DFT results

| Compound | Space group | System | Theory | Remark | Result | measured |
|---|---|---|---|---|---|---|
| white tin (Sn) | - | +1.5% biaxial strain in the (001) plane | GGA-PBEsol | - | calculated bandgap 0.00 eV | unstrained Sn (I41/amd): band gap 0 eV (a metal, no gap) |
| tungsten molybdenum chromium nitride (WMo5Cr2N8) | Cm | - | GGA-PBEsol | - | enthalpy of formation -0.58 eV/atom | - |
| tantalum oxide (Ta5O12) | C2 | - | GGA-PBEsol | doubtful: it includes the strain energy of another functional's geometry | enthalpy of formation -2.67 eV/atom | - |
| copper zinc tin oxide (Cu2ZnSnO4) | P4mm | at 3 GPa | PBE+D3(BJ)+U | - | density of electronic states g(E) within roughly 0.2 eV on either side of the Fermi level 0.270 states/eV per atom | - |
| Cd3SSe2 | R3 | +1% biaxial strain in the (0001) plane | r2SCAN meta-GGA | - | average electron effective mass 0.11 m_e | - |
| Hg2GaAlO4 | P-3m1 | - | WC | doubtful | density of electronic states g(E) within roughly 0.2 eV on either side of the Fermi level 0.466 states/eV per atom | - |
| magnesium cobalt phosphide (Mg5Co9P7) | P-6 | +2% uniaxial strain along [0001], other dimensions held | GGA-PBEsol | - | density of electronic states g(E) within roughly 0.4 eV on either side of the Fermi level 0.652 states/eV per atom; ΔE vs. the undeformed cell 3.540 meV atom⁻¹; uniaxial normal stress (compression negative) 4.619 GPa | - |
| hafnium zirconium selenide (HfZr2Se6) | P-3m1 | - | r2SCAN meta-GGA | - | calculated bandgap 0.00 eV | - |
| zinc gallium sulfide (ZnGa2S4) | Fd-3m | - | PBEsol+D3 | doubtful: it includes the strain energy of another functional's geometry | total energy with respect to the I-4 structure 67.23 meV atom⁻¹ | - |
| potassium tin oxide (KSnO3) | P4mm | +1.8% shear strain between [100] and [001] | DFT-LDA | - | density of electronic states g(E) within roughly 0.2 eV on either side of the Fermi level 0.987 states/eV per atom | - |
| V2MoReSeS7 | - | sheet, on the lattice of W2MoReSeS7 | GGA-PBE | doubtful | ionization potential 5.47 eV | - |
| cubic KBH4 | F-43m | +2% uniaxial strain along [110], other dimensions held | GGA-PBE | doubtful | average electron effective mass 0.70 m_e | - |